Calculated properties

With CCSD(T)//ωB97X-D3(BJ), we obtain for gas-phase As(OH)3 fragmentation yielding As(OH)2 and OH (remark: not checked against measurements) a bond cleavage energy at 0 K of 3.97 eV.
With PBE0-D3(BJ)//ωB97X-D3(BJ), we obtain for the gas-phase dissociation TaCl3(NEtMe) → TaCl3 + NEtMe (remark: not checked against measurements; a ground state's spin is unsure) a bond cleavage energy at 0 K of 3.82 eV.
With B2GP-PLYP-D3(BJ)//ωB97X-D3(BJ), we obtain for the gas-phase dissociation TiCl(OEt) → Ti(OEt) + Cl (remark: not checked against measurements; a ground state's spin is unsure) a bond cleavage energy at 0 K of 5.39 eV.
Calculations on the gas-phase dissociation AlMe(NH3) → AlMe + NH3 with B2GP-PLYP-D3(BJ)//ωB97X-D3(BJ) (remark: not checked against measurements) yield a bond cleavage energy at 0 K of 0.40 eV.
With B2GP-PLYP-D3(BJ)//ωB97X-D3(BJ), we obtain for the gas-phase dissociation SiMe3(NMe2) → SiMe3 + NMe2 (remark: not checked against measurements) a bond cleavage energy at 0 K of 4.04 eV.
Calculations on the gas-phase dissociation SnH3(SiMe3) → SnH2(SiMe3) + H with PBE0-D3(BJ)//ωB97X-D3(BJ) (remark: not checked against measurements) yield a bond cleavage energy at 0 K of 3.00 eV.
With PBE0-D3(BJ)//ωB97X-D3(BJ), we obtain for O atom loss from gaseous MoOCl2 to form MoCl2 (remark: not checked against measurements) a bond cleavage energy at 0 K of 6.44 eV.
Calculations on the gas-phase dissociation SiH2(NEtMe) → SiH(NEtMe) + H with B2GP-PLYP-D3(BJ)//ωB97X-D3(BJ) (remark: not checked against measurements) yield a bond cleavage energy at 0 K of 2.13 eV.
Calculations on F atom loss from gaseous CFCl2I to form CCl2I with ωB97M-V//ωB97X-D3(BJ) (remark: not checked against measurements) yield a bond cleavage energy at 0 K of 4.45 eV.
Calculations on gas-phase TeCl(NH2) fragmentation yielding TeCl and NH2 with CCSD(T)//ωB97X-D3(BJ) (remark: not checked against measurements) yield a bond cleavage energy at 0 K of 2.35 eV.
With ωB97M-V//ωB97X-D3(BJ), we obtain for the gas-phase dissociation RhCp(C2H4)2 → Rh(C2H4)2 + Cp (remark: not checked against measurements) a bond cleavage energy at 0 K of 3.33 eV.
Calculations on the gas-phase dissociation SiMeI3 → SiMeI2 + I with CCSD(T)//ωB97X-D3(BJ) (remark: not checked against measurements) yield a bond cleavage energy at 0 K of 2.99 eV.
With CCSD(T)//ωB97X-D3(BJ), we obtain for the gas-phase dissociation Nb(NH2)2 → Nb(NH2) + NH2 (remark: not checked against measurements) a bond cleavage energy at 0 K of 4.08 eV.
With ωB97M-V//ωB97X-D3(BJ), we obtain for the gas-phase dissociation ZrCl3(OEt) → ZrCl3 + OEt (remark: not checked against measurements; a structure keeps a stray imaginary mode) a bond cleavage energy at 0 K of 4.94 eV.
With r2SCAN-D4//ωB97X-D3(BJ), we obtain for the gas-phase dissociation BMe(NEtMe) → BMe + NEtMe (remark: not checked against measurements) a bond cleavage energy at 0 K of 4.30 eV.
Calculations on H atom loss from gaseous (CH2SiH3)2 to form SiH3CHCH2SiH3 (parent molecule: 1,4-disilabutane) with ωB97M-V//ωB97X-D3(BJ) (remark: not checked against measurements) yield a bond cleavage energy at 0 K of 4.01 eV.
With CCSD(T)//ωB97X-D3(BJ), we obtain for Cl atom loss from gaseous IrFCl2 to form IrFCl (remark: not checked against measurements) a bond cleavage energy at 0 K of 2.43 eV.
With ωB97M-V//ωB97X-D3(BJ), we obtain for the gas-phase dissociation Co(SiH3)(CO)2 → Co(CO)2 + SiH3 (remark: not checked against measurements; the double hybrid and the other functionals disagree; a ground state's spin is unsure) a bond cleavage energy at 0 K of 1.98 eV.
Calculations on the gas-phase dissociation ZnMe(OEt) → Zn(OEt) + CH3 with CCSD(T)//ωB97X-D3(BJ) (remark: not checked against measurements) yield a bond cleavage energy at 0 K of 3.29 eV.
With PBE0-D3(BJ)//ωB97X-D3(BJ), we obtain for the gas-phase dissociation AuMe2(PMe3) → AuMe(PMe3) + CH3 (remark: not checked against measurements) a bond cleavage energy at 0 K of 0.24 eV.
Calculations on gas-phase Pt(CO)4 fragmentation yielding Pt(CO)3 and CO with PBE0-D3(BJ)//ωB97X-D3(BJ) (remark: not checked against measurements) yield a bond cleavage energy at 0 K of 0.74 eV.
Calculations on H atom loss from gaseous CHClI to form CClI with ωB97M-V//ωB97X-D3(BJ) (remark: not checked against measurements) yield a bond cleavage energy at 0 K of 3.79 eV.
With PBE0-D3(BJ)//ωB97X-D3(BJ), we obtain for Cl atom loss from gaseous AlCl2(NCO) to form AlCl(NCO) (remark: not checked against measurements) a bond cleavage energy at 0 K of 4.89 eV.
Calculations on the gas-phase dissociation Y(SiH3)3 → Y(SiH3)2 + SiH3 with PBE0-D3(BJ)//ωB97X-D3(BJ) (remark: not checked against measurements) yield a bond cleavage energy at 0 K of 2.37 eV.